{"compound": "Cu₂HfS₄Tl₂ (010) surface", "space_group": "C2/m", "system": "7.4 Å film", "method": "DFT-HSE06", "VBM depth below vacuum [eV]": 5.60}